Simulation summary

[DFT-r2SCAN] MoRuCo₂ (space group P4/mmm), on the lattice of TaRuCo2: magnetic moment = 0.42 μB/atom
[DFT-PBEsol] T2-MgAl₂C₂ (space group P3̄m1), at 4 GPa: lowest zone-centre optic mode frequency (negative when imaginary) = 238.9 1/cm, mean phonon thermal conductivity κph at a temperature of 300 K = 21.17 W/mK, lattice thermal conductivity κ⊥ (normal to c) at 300 K = 23.14 W/mK, c-axis phonon thermal conductivity κph at T = 300 K = 17.23 W/mK, average κL at 300 K (isotopically pure) = 21.84 W/mK
[revPBE+SOC] Ta₂RhAl₅ (space group P4/mmm), on the lattice of W2RhAl5: N(E) within ~0.2 eV of EF = 0.522 states/eV per atom
[DFT-PBEsol] NiAg₂Al (space group F4̄3m): mass density = 8.651 g/cm3, average distance from each atom to its closest neighbor = 2.658 Å, lattice constant a = 6.139 Å, Ag-site bond length averaged over the 8 nearest neighbours = 2.658 Å